Calculated properties

compound, case, functional, remark, ¹⁷O C_Q [MHz]
amorphous indium zinc oxide with an atomic In:Zn ratio of 1:1, "O atom (bonded to 3 In and 1 Zn; 3.92 Å from the defect) at an O vacancy holding two H (charge +2; as one H on metal and a hydroxyl; the missing O was bonded to 4 In; nearest metals In at 2.0 Å, In at 2.1 Å, In at 2.4 Å, In at 2.6 Å and In at 3.5 Å)", HSE06 on r2SCAN geometries, such values missed their lab check; a learned potential made the glass, -1.89
InGaZnO4 (amorphous), "O atom (bonded to 2 In, 1 Ga and 1 Zn; to 3 In and 1 Zn without the defect; 3.80 Å from the defect) at an O vacancy holding one H (charge -1; as H on metal; the missing O was bonded to 3 In and 1 Zn; nearest metals Zn at 1.5 Å, Zn at 1.7 Å, Zn at 1.8 Å, Zn at 2.4 Å and Zn at 3.2 Å)", LAK on r2SCAN geometries, "such values missed their lab check; a learned potential made the glass; metals trap two of the electrons, and in HSE06 such forms are almost never as stable as charge +1; includes a lasting rearrangement of the glass", 2.23